Q: What does r2SCAN+rVV10 give for the band of the O-C stretch of CH3 bonded to O (the lower in wavenumber of 2 such; one mode per cell) at the reacting site after the step O-Hf(OMe)3* + H2O → O-Hf(OH)(OMe)2* + MeOH (earlier: Hf(OMe)4 monomer binds at O-H and loses OMe as MeOH) on hydroxylated (101) face of α-cristobalite SiO$_{2}$ with 4.9 OH nm⁻² present as single silanols (cell area 1.6 nm²) (remark: not checked against measurements; the product may have lower forms)?
A: The IR intensity per cell from the dynamic dipole normal to the surface is 51 km/mol.